Compound, Symmetry, System, Functional, Remark, Result
hydroxylated m-ZrO2(-111) slab with 4.5 bridge-bonded OH per nm² of surface, -, "Ru atom (bonded to 10 C) of intact adsorbed Ru(EtCp)2, surface coverage 0.75 nm⁻²", PBEsol ΔSCF on r²SCAN+rVV10 geometries, not checked against measurements; less sure for a transition metal in a compound, core-level Ru 3d5/2 binding-energy shift (relative to Ru bonded to 10 C in gaseous Ru(EtCp)2) -0.51 eV
the aqueous reaction Si(NH2)(OSiH3)2(NHSiH3) + H2O2 → SiH3(NH2) + Si(NH2)(OOH)(OSiH3)2, -, "undissociated molecules at 1 mol/L in pure water, no explicit solvent", r²SCAN-D4/SMD//B3LYP-D4, checked against only a few measurements, Gibbs energy of reaction at 25 °C -20.2 kJ/mol
"aqueous cleavage of the Si-H bond of SiH-H on an edge of a ten-atom cage cut from silicon and capped with H, as on a (100) face (a cluster model of silicon) by HF2⁻ with NH4⁺", -, associative route in 1 M pre-associated etchant with 3 extra explicit solvent waters, ωB97M-V/SMD//B3LYP-D4, this method missed its lab check; the change with temperature is unreliable, "Gibbs energy barrier at 80 °C (largest rise from the reactants or any minimum reached first) 94.4 kJ/mol; log10 of the Eyring rate per bond in s⁻¹ (80 °C, 1 mol/L of preassociated etchant) -1.1"
MoOCl2 + SiCl4 abstraction channel of the gas-phase MoOCl3 + SiCl3 reaction, -, -, PW6B95-D3(BJ)//ωB97X-D3(BJ), the same calculation in ωB97M-V missed its lab check on activation energies, "activation enthalpy at 298 K (from separated reactants, triplet path) -51.4 kJ/mol"
"aqueous conversion of [Cu(H2O2)(O2)(H2O)4]⁺ (octahedral, triplet, ligand bound by 1 O and 1 OH, protonated at O and coordinated O) to [Cu(H2O2)(O2)(H2O)3]⁺ (octahedral, singlet, ligand bound by 2 O and 1 OH, protonated at O and coordinated O)", -, "balanced by liquid water; ligand, in any protonation state: peroxide", LC-ωPBE-D3(BJ)/SMD//B3LYP-D4 with no outer waters, "not checked against measurements; a ligand is largely a radical, so the oxidation state is only formal", standard Gibbs energy change at 25 °C 62.1 kJ/mol
GaSb (F-43m) with Cd on 1.56% of the Ga sites (2.7×10²⁰ cm⁻³), -, "periodic array of neutral dopants, at the undoped r2SCAN+rVV10 lattice, no spin-orbit coupling", r2SCAN, not checked against measurements, Fermi level below the valence band edge (undoped host with as many holes in rigid bands) 0.163 eV; density of states at the Fermi level (undoped host with as many holes in rigid bands) 2.6e+21 per eV per cm³
the aqueous oxidation of the Si-Si bond of SiH(OH)2-SiH3 (a cluster model of silicon) by H2O2 with NH3, -, "3 further explicit waters, etchant at 1 mol/L, its parts already together, multistep oxidation", ωB97M-V/SMD//B3LYP-D4, this method missed its lab check; the change with temperature is unreliable, "Gibbs energy barrier at 80 °C (largest rise from the reactants or any minimum reached first) 57.7 kJ/mol; log10 of the Eyring rate per bond in s⁻¹ (80 °C, 1 mol/L of preassociated etchant) 4.3"
wurtzite GaN, P63mc, "Rh on Ga's site, charge +1, spin 1/2, about C1 symmetry, nucleus: N with 3 Ga at 1.94 to 1.98 Å and 1 Rh at 2.00 Å, 2.0 Å from the atom with the most spin", HSE06, -, isotropic ¹⁴N hyperfine coupling a 23.5 MHz; axial ¹⁴N hyperfine coupling b (A∥ = a + 2b) 8.94 MHz; quadrupole coupling eQVzz/h of ¹⁴N 1.02 MHz; field-gradient asymmetry η 0.34; net spin on the atom (in its Voronoi cell) 0.166 electrons; net s spin on the atom (in its PAW sphere) 0.009 electrons